[r²SCAN] YCoSi (Pnma): magnetic moment = 0.00 μB per atom
[r2SCAN+rVV10 with HSE06 band edges] P4/nmm BiOCl(001) on Cmm2 V2MoO8(100): valence offset (film less substrate) = -1.04 eV, conduction offset (film less substrate) = 0.377 eV
[HSE06 with r2SCAN's spin-orbit shift] ZrS₂/WSe₂ van der Waals heterostructure: calculated lower sheet's gap = 1.72 eV, calculated upper sheet's gap = 1.98 eV
[r2SCAN+rVV10 with HSE06 band edges] Im-3m Fe(111) on F-43m BAs(111)A, fit 3 (remark: this method failed a lab check: a barrier's change between two metals on one substrate): electron barrier = 0.946 eV, hole barrier = 0.809 eV
[r2SCAN+rVV10 with HSE06 band edges] AlP (110) (F4̄3m)/Si₃Ge (112) (P4̄m2) [diamond structure (110)] heterojunction: valence offset (film less substrate) = -1.42 eV, conduction offset (film less substrate) = 0.0187 eV
[HSE06 with spin–orbit coupling] Ga0.875In0.125As/Al0.625Ga0.375As0.875Sb0.125 heterojunction on Ga0.875In0.125As(001): electron barrier from the first layer into the second = 0.552 eV, hole barrier from the first layer into the second = 0.111 eV, calculated first layer's gap = 1.05 eV, calculated second layer's gap = 1.71 eV
[r2SCAN+rVV10] BaF₂ (110) (Fm3̄m)/CuAlTe₂ (110) (I4̄2d): work of separation = 0.787 J/m², shortest distance across = 1.74 Å, interface dipole = -2.25 eV
[r2SCAN+rVV10 with HSE06 band edges] KMgF₃ (100) (Pm3̄m)/SrS₂ (112) (I4/mcm) heterojunction, lattice match 3: valence offset (film less substrate) = -5.69 eV, conduction offset (film less substrate) = 1.73 eV
[r²SCAN] Al₃TaHf₇Y (P4mm) (remark: the magnetic order is undecided): largest atomic moment = 0.11 μB, magnetisation = 0.03 T, size of the spin polarisation at Fermi level = 1 %, lead of parallel spins over the best other order = 1.2 meV per magnetic atom
[r2SCAN+rVV10] Co (101̄0) (P6₃/mmc)/MnGa (110) (P4/mmm): work of separation = 3.25 J/m², shortest distance across = 2.32 Å, contact potential = 0.366 eV
[r2SCAN+rVV10] TiN (100) (Fm3̄m)/Y₂GeO₅ (101̄) (C2/c): shortest distance across = 2.10 Å, interface dipole = -0.441 eV
[r2SCAN with spin-orbit coupling in second variation] Ca2MgMn2As2O2 (I4/mmm): anisotropy constant K in r2SCAN = 0.43 MJ/m³, anisotropy energy per magnetic atom in r2SCAN = 0.194 meV, orbital moment of the most magnetic atom in r2SCAN = 0.013 μB
[r2SCAN+rVV10 with HSE06 band edges] F-43m InAs(110) on P63/mmc MoTe2(0001): valence offset (film less substrate) = 0.106 eV, conduction offset (film less substrate) = -0.812 eV
[r²SCAN] AlZnHf₆ (Fm3̄m): density = 12.15 g/cm³, energy above competing phases = 41 meV/atom, cohesive energy = 5.62 eV/atom, states at Fermi level = 0.85 per eV per atom
[r2SCAN+rVV10] MnF₂ (100) (P4₂/mnm)/Fe₂O₃ (101̄1) (R3̄c): work of separation = 0.688 J/m², shortest distance across = 1.98 Å, interface dipole = 0.224 eV
[HSE06 with spin–orbit coupling] Ga₀.₁₂₅In₀.₈₇₅As/Al₀.₆₈₇₅Ga₀.₃₁₂₅As₀.₆₂₅Sb₀.₃₇₅ heterojunction on In₀.₃₇₅Al₀.₆₂₅As(001): electron barrier from the first layer into the second = 1.12 eV, hole barrier from the first layer into the second = 0.0794 eV, calculated first layer's gap = 0.376 eV, calculated second layer's gap = 1.58 eV
[r2SCAN+rVV10] TiO₂ (100) (P4₂/mnm)/TlF (100) (Pbcm): work of separation = 0.233 J/m², shortest distance across = 3.13 Å, interface dipole = 0.151 eV
[r2SCAN+rVV10] CdTe (110) (F4̄3m)/GeSe (100) (Pnma): work of separation = 0.242 J/m², shortest distance across = 3.27 Å, interface dipole = -0.238 eV
[r2SCAN+rVV10] Zr(0001) on K-ended KMgF3(001) (cubic perovskite structure) (remark: this method failed a lab check: a work of adhesion's change between two substrates): work of separation = 0.560 J/m², work of adhesion (at most twice the metal's surface energy) = 0.564 J/m², contact angle = 135 degrees
[r2SCAN+rVV10 with HSE06 band edges] BaS (100) (Fm3̄m)/GaS (0001) (P6₃/mmc) heterojunction: valence offset (film less substrate) = 1.05 eV, conduction offset (film less substrate) = 1.84 eV
[r2SCAN+rVV10 with HSE06 band edges] CaZrO₃ (010) (Pnma)/BaSrTi₂O₆ (110) (I4mm) [perovskite (100)] heterojunction: valence offset (film less substrate) = -0.475 eV, conduction offset (film less substrate) = 1.85 eV
[r²SCAN] YSi/ZnSe (110) interface: interface energy = -1.30 J/m²
[r2SCAN+rVV10] RuAl (100) (Pm3̄m)/Ag₂GeS₃ (110) (Cmc2₁) (remark: this method failed a lab check: work of separation): work of separation = 3.94 J/m²
[r2SCAN+rVV10] ZnF₂ (100) (P4₂/mnm)/CuBS₂ (103) (I4̄2d): work of separation = 0.626 J/m², shortest distance across = 1.43 Å, interface dipole = -0.386 eV
[r2SCAN+rVV10] Ir (111) (Fm3̄m)/NiGe (011) (Pnma), lattice match 3: work of separation = 3.03 J/m², shortest distance across = 2.36 Å, contact potential = 0.837 eV
[r²SCAN] W₂C (Pbcn): shear modulus = 176 GPa, Young's modulus = 453 GPa; vs experimental value: W2C (hexagonal): Young's modulus = 417 GPa
[r²SCAN] Mg₃S₄ (P3̄m1): shear modulus = 33 GPa, Young's modulus = 86 GPa
[GGA-PBEsol] PtNd₂Si₃ (Fmmm): density = 7.71 g/cm³, energy above competing phases = -55 meV/atom, states at Fermi level = 0.49 per eV per atom
[r2SCAN+rVV10 with HSE06 band edges] AlN (0001)B (P6₃mc)/ZnO (0001)A (P6₃mc) heterojunction, lattice match 3: valence offset (film less substrate) = -0.696 eV, conduction offset (film less substrate) = 2.43 eV; vs experimental value: the interface of AlN with ZnO: valence band offset = 0.4 eV (in size, film, ZnO grown by plasma-enhanced MBE, XPS), conduction band offset = 3.3 eV (AlN's edge is the higher, film, ZnO grown by plasma-enhanced MBE, XPS)
[GGA-PBEsol] BeHf₃Sc₃Ge₂ (P6̄2m): density = 8.02 g/cm³, energy above competing phases = 125 meV/atom, states at Fermi level = 1.27 per eV per atom
[r2SCAN+rVV10] LaScO₃ (001) (Pnma)/InP (110) (F4̄3m): work of separation = 1.32 J/m², shortest distance across = 2.15 Å, interface dipole = -1.58 eV
[r2SCAN+rVV10] C2/c Pd5B2(11-1) on Pm-3m BaSnO3(110) (remark: this method failed a lab check: work of separation): work of separation = 1.99 J/m²